DFT results

We ran B2GP-PLYP-D3(BJ)//ωB97X-D3(BJ) on Cl⁻ production by DEA to gas-phase TiHCl with TiH as the neutral fragment (remark: not checked against measurements) and found that its thermochemical threshold Eth(0 K) is 1.41 eV.
We ran B2GP-PLYP-D3(BJ)//ωB97X-D3(BJ) on Cl⁻ production by DEA to gas-phase Zr(GeH3)Cl3 with Zr(GeH3)Cl2 as the neutral fragment (remark: not checked against measurements) and found that its thermochemical threshold Eth(0 K) is 1.66 eV.
We ran r2SCAN-D4//ωB97X-D3(BJ) on the gas-phase dissociative ionization e⁻ + IrCp(CO)(PH3) → IrCp(CO) + PH3⁺ + 2 e⁻ (remark: not checked against measurements; a ground state's spin is unsure) and found that its thermochemical threshold Eth(0 K) is 12.13 eV.
When the process GeHI2(g) + e⁻ → GeHI(g) + I⁺(g) + 2e⁻ is calculated with ωB97M-V//ωB97X-D3(BJ) (remark: not checked against measurements), the thermochemical threshold Eth(0 K) is 11.63 eV.
When RhS(g) + e⁻ → Rh⁻(g) + S(g) is calculated with PBE0-D3(BJ)//ωB97X-D3(BJ) (remark: not checked against measurements; an atom's spin-orbit lowering may be too small), the thermochemical threshold Eth(0 K) is 2.64 eV.
When F⁻ production by DEA to gas-phase Si(SiH3)F3 with Si(SiH3)F2 as the neutral fragment is calculated with B2GP-PLYP-D3(BJ)//ωB97X-D3(BJ) (remark: not checked against measurements), the thermochemical threshold Eth(0 K) is 3.42 eV.
When the gas-phase electron-impact dissociative ionization VH + e⁻ → H⁺ + V + 2e⁻ is calculated with B2GP-PLYP-D3(BJ)//ωB97X-D3(BJ) (remark: not checked against measurements; a ground state's spin is unsure), the thermochemical threshold Eth(0 K) is 15.86 eV.
When the gas-phase dissociative ionization e⁻ + PH2(SiMe3) → PH2⁺ + SiMe3 + 2 e⁻ is calculated with CCSD(T)//ωB97X-D3(BJ) (remark: not checked against measurements), the thermochemical threshold Eth(0 K) is 13.00 eV.
When the gas-phase ion-pair formation e⁻ + InMe(NMe2) → In(NMe2)⁺ + CH3⁻ + e⁻ is calculated with B2GP-PLYP-D3(BJ)//ωB97X-D3(BJ) (remark: not checked against measurements), the thermochemical threshold Eth(0 K) is 7.59 eV.
When the gas-phase dissociative electron attachment e⁻ + SnCl3(OEt) → SnCl3 + OEt⁻ is calculated with B2GP-PLYP-D3(BJ)//ωB97X-D3(BJ) (remark: not checked against measurements), the thermochemical threshold Eth(0 K) is 1.50 eV.
When the formation of the ScF⁺/F⁻ ion pair in electron collisions with free ScF2 molecules is calculated with PBE0-D3(BJ)//ωB97X-D3(BJ) (remark: not checked against measurements), the thermochemical threshold Eth(0 K) is 9.64 eV.
We ran r2SCAN-D4//ωB97X-D3(BJ) on NbH2⁻ formation by electron attachment to gas-phase Nb(O)H2 with loss of a neutral oxygen atom (remark: not checked against measurements) and found that its thermochemical threshold Eth(0 K) is 6.72 eV.
When the gas-phase ion-pair formation e⁻ + RuMeCl2 → RuMeCl⁺ + Cl⁻ + e⁻ is calculated with r2SCAN-D4//ωB97X-D3(BJ) (remark: not checked against measurements), the thermochemical threshold Eth(0 K) is 8.30 eV.
When the gas-phase dissociative ionization e⁻ + OtBu → Me2CO⁺ + CH3 + 2 e⁻ (parent molecule: tert-butoxyl radical) is calculated with CCSD(T)//ωB97X-D3(BJ) (remark: not checked against measurements), the thermochemical threshold Eth(0 K) is 9.74 eV.
When F⁻ production by DEA to gas-phase TiOF with TiO as the neutral fragment is calculated with r2SCAN-D4//ωB97X-D3(BJ) (remark: not checked against measurements; an electronic state is unsure), the thermochemical threshold Eth(0 K) is 2.55 eV.
When the process CHBr(g) + e⁻ → CH(g) + Br⁺(g) + 2e⁻ is calculated with PBE0-D3(BJ)//ωB97X-D3(BJ) (remark: a ground state's spin is unsure), the thermochemical threshold Eth(0 K) is 15.19 eV.
We ran ωB97M-V//ωB97X-D3(BJ) on the gas-phase dissociative ionization e⁻ + NbCl2 → NbCl + Cl⁺ + 2 e⁻ (remark: not checked against measurements) and found that its thermochemical threshold Eth(0 K) is 17.99 eV.
When the gas-phase dissociative electron attachment e⁻ + NiCl2(C2H4) → NiCl(C2H4) + Cl⁻ is calculated with PBE0-D3(BJ)//ωB97X-D3(BJ) (remark: not checked against measurements), the thermochemical threshold Eth(0 K) is -0.88 eV.
We ran PBE0-D3(BJ)//ωB97X-D3(BJ) on Br⁻ production by DEA to gas-phase PtBr(CO) with Pt(CO) as the neutral fragment (remark: not checked against measurements; includes a large, rough spin-orbit shift) and found that its thermochemical threshold Eth(0 K) is -0.53 eV.
We ran ωB97M-V//ωB97X-D3(BJ) on SF5⁻ formation by electron attachment to gas-phase SF5Br with loss of a neutral bromine atom (remark: not checked against measurements) and found that its thermochemical threshold Eth(0 K) is -2.29 eV.
When e + PO2H → H + PO2+ + 2e (dissociative ionization, gas phase) is calculated with r2SCAN-D4//ωB97X-D3(BJ) (remark: not checked against measurements), the thermochemical threshold Eth(0 K) is 14.13 eV.
We ran r2SCAN-D4//ωB97X-D3(BJ) on the gas-phase dissociative ionization e⁻ + LaH(OMe)2 → LaH(OMe)⁺ + OCH3 + 2 e⁻ (remark: not checked against measurements) and found that its thermochemical threshold Eth(0 K) is 9.70 eV.
We ran B2GP-PLYP-D3(BJ)//ωB97X-D3(BJ) on the gas-phase dissociative electron attachment e⁻ + HfCpCl → HfCp + Cl⁻ (remark: not checked against measurements; a ground state's spin is unsure; spin-contaminated) and found that its thermochemical threshold Eth(0 K) is 2.01 eV.
When the gas-phase dissociative ionization e⁻ + CrCp2 → CrCp + Cp⁺ + 2 e⁻ is calculated with PBE0-D3(BJ)//ωB97X-D3(BJ) (remark: not checked against measurements), the thermochemical threshold Eth(0 K) is 11.96 eV.
When GeH2(NH2)⁻ formation by electron attachment to gas-phase GeH3(NH2) with loss of a neutral hydrogen atom is calculated with B2GP-PLYP-D3(BJ)//ωB97X-D3(BJ) (remark: not checked against measurements), the thermochemical threshold Eth(0 K) is 2.06 eV.
We ran B2GP-PLYP-D3(BJ)//ωB97X-D3(BJ) on the gas-phase dissociative electron attachment e⁻ + SiMe(NCO) → SiMe⁻ + NCO (remark: not checked against measurements) and found that its thermochemical threshold Eth(0 K) is 4.16 eV.
We ran ωB97M-V//ωB97X-D3(BJ) on the dipolar dissociation (DD) channel e⁻ + NiCl(NH2) → [NH2]⁻ + [NiCl]⁺ + e⁻ (gas phase) (remark: not checked against measurements) and found that its thermochemical threshold Eth(0 K) is 11.59 eV.
When the gas-phase dissociative electron attachment e⁻ + SiF2(NMe2) → SiF2 + NMe2⁻ is calculated with PBE0-D3(BJ)//ωB97X-D3(BJ) (remark: not checked against measurements), the thermochemical threshold Eth(0 K) is 1.72 eV.
We ran ωB97M-V//ωB97X-D3(BJ) on dissociative electron attachment to gas-phase Ru(CO)4(PH3) producing Ru(CO)4⁻ and PH3 (remark: not checked against measurements) and found that its thermochemical threshold Eth(0 K) is -0.50 eV.
When the gas-phase ion-pair formation e⁻ + AlMe(NMe2)2 → Al(NMe2)2⁺ + CH3⁻ + e⁻ is calculated with PBE0-D3(BJ)//ωB97X-D3(BJ) (remark: not checked against measurements), the thermochemical threshold Eth(0 K) is 9.90 eV.
When the gas-phase dissociative ionization e⁻ + BH3(py) → BH2(py) + H⁺ + 2 e⁻ (py: pyridine) is calculated with ωB97M-V//ωB97X-D3(BJ) (remark: not checked against measurements), the thermochemical threshold Eth(0 K) is 16.43 eV.
We ran PBE0-D3(BJ)//ωB97X-D3(BJ) on the gas-phase ion-pair formation e⁻ + Ru(allyl)I(CO)2 → RuI(CO)2⁻ + allyl⁺ + e⁻ (remark: not checked against measurements) and found that its thermochemical threshold Eth(0 K) is 7.90 eV.